{"compound": "cubic SrTiO₃ (Pm-3m) doped with Nb on 6.25% of the Ti sites (1.0×10²¹ cm⁻³)", "system": "periodic array of neutral dopants, at the undoped r2SCAN lattice, site symmetry m-3m", "method": "r²SCAN", "remark": "not checked against measurements; forms that distort the whole host were lower", "mean radius R_1 of the first coordination shell of Nb [Å]": 1.965, "Nb offset from the regular lattice position [Å]": 0.00, "average bond length of the replaced host atom before doping [Å]": 1.953}